formula, case, theory, result
a 5-atom Sn cluster on Rh(111), lowest flat-lying form, GGA-PBEsol, "r_min(Sn-Sn) within the cluster 3.19 angstrom; min. distance to a surface rhodium atom 2.59 angstrom; Q_Bader of the cluster 2.19 e; cluster-projected net spin moment, Hirshfeld scheme 0.0 μB; adhesion energy from a single-point free-cluster reference at the supported geometry (positive if bound) 16.43 eV"
Sn_5/ML-WS2 (ML = monolayer), lowest flat-lying form, r2SCAN+rVV10, "r_min(Sn-Sn) within the cluster 2.84 angstrom; min. distance to a surface sulfur atom 2.79 angstrom; Q_Bader of the cluster 0.52 e; cluster-projected net spin moment, Hirshfeld scheme 0.0 μB; adhesion energy from a single-point free-cluster reference at the supported geometry (positive if bound) 1.09 eV"